First-principles data

We ran r2SCAN+U on orthorhombic VMg2CaF8 (space group Cmmm, #65) and found that its distance to the next valence band of its spin is 0.09 eV.
We ran DFT-r2SCAN on orthorhombic GaPtY (space group Pnma, #62) and found that its permittivity at 633 nm (ε1) is -2.2 and its permittivity at 633 nm (ε2) is 13.